Calculated properties

rearranged form of amorphous Si3N4 with NH2 and NH, one impact of a neutral 25 eV H atom, incident along the normal, aimed at a point 0.1 Å from the highest Si atom, on a line that passes 0.60 Å from H 0.7 Å above the top and 0.66 Å from N at the top, slab at 0 K, depths below the host's highest atom, negative above it by r²SCAN molecular dynamics (remark: one trajectory, not a mean; a learned potential made the glass) => depth of the incident particle at 22.2 fs -0.69 angstrom